DFT results

Calculations on CF3CO(ads) on Ir(100) with rev-vdW-DF2 (remark: this method missed its lab check) yield a formation energy relative to H2O(g), CH4(g), HF(g) and H2(g) of 3.15 eV.
With r2SCAN+rVV10//rev-vdW-DF2, we obtain for atomic H adsorbed on Rh(211) precovered with 7.5 CH3 per nm² (1.07 nm² cell) (remark: the same calculation in rev-vdW-DF2 missed its lab check on clean surfaces; the slab's lower magnetic state isn't used) a formation energy relative to H2(g) of -0.47 eV and a change in E_ads with respect to the pristine surface (positive = less strongly bound) of 0.21 eV.
Calculations on Zr(CH3NCH2)(N(CH3)2)2Cp adsorbed on Al-terminated D023-ZrAl3(110) with rev-vdW-DF2 (remark: this method missed its lab check) yield a formation energy w.r.t. Zr(s) + CH4(g) + NH3(g) + H2(g) of 7.18 eV.
Calculations on Mo(CO)4 adsorbed on Mo/Si-terminated tetragonal MoSi2(110) with r2SCAN+rVV10//rev-vdW-DF2 (remark: the same calculation in rev-vdW-DF2 missed its lab check; a ligand is bound by another atom than usual) yield a formation energy w.r.t. Mo(s) + CH4(g) + H2O(g) + H2(g) of 5.94 eV.
With r2SCAN+rVV10//rev-vdW-DF2, we obtain for Al(N(CH3)2)(acac) adsorbed on Al-terminated NiAl(100) (acac: acetylacetonate) (remark: the same calculation in rev-vdW-DF2 missed its lab check) a reaction energy of formation from solid aluminum and the gases CH4, H2O, NH3 and H2 of 2.58 eV.